Formula & Symmetry & Case & Functional & Result \\
\hline
Th(TeO3)2 & P2_1/c & - & HSE06 hybrid DFT & electronic permittivity 3.88; refractive index 1.97; birefringence 0.077; reflectance below the gap 0.107; electronic polarisability 17.1 Å³ per formula unit \\
MgCoSiO4 & Pnma & at 300 K & r2SCAN+U & cubic forces at classical thermal displacements percent of harmonic 14; four phonon percent of heat carrying phonons scattering 6; tunnelling percent of conductivity 7 \\
Rb2S2 & P-62m & free holes & r2SCAN+SOC & Seebeck coefficient at 900 K (doping 1e+18 per cm³) 854 μV/K; Seebeck coefficient at 900 K (doping 1e+19 per cm³) 656 μV/K; Seebeck coefficient at 900 K (doping 1e+20 per cm³) 457 μV/K; Seebeck coefficient at 900 K (doping 1e+21 per cm³) 259 μV/K \\
2H-MoSeS & P6_3mc & - & r2SCAN+rVV10 and r2SCAN & elastic constant (C11) 208 GPa; elastic constant (C12) 52.7 GPa; elastic constant (C13) 11.2 GPa; elastic constant (C33) 50.3 GPa; elastic constant (C44) 16.0 GPa \\
Li2SrTa2O7 & I4/mmm & electrons & r2SCAN+SOC & Seebeck coefficient at 600 K (doping 1e+18 per cm³) -568 μV/K; Seebeck coefficient at 600 K (doping 1e+19 per cm³) -371 μV/K; Seebeck coefficient at 600 K (doping 1e+20 per cm³) -183 μV/K; Seebeck coefficient at 600 K (doping 1e+21 per cm³) -43 μV/K \\
HfTi3N4 & Cmmm & - & r2SCAN meta-GGA & states at Fermi level with spin-orbit coupling 0.41 per eV per atom; cohesive energy with spin-orbit coupling 6.79 eV/atom \\
CoCl2·H2O & Pna2_1 & - & HSE06 hybrid DFT & electronic permittivity 3.01; refractive index 1.74; birefringence 0.076; reflectance below the gap 0.072; electronic polarisability 8.20 Å³ per formula unit \\
Sr2LaNbN4 & Pmn2_1 & at 300 K & r2SCAN meta-GGA & frequency below which heat is carried (50%) 47 cm-1; frequency below which heat is carried (90%) 125 cm-1 \\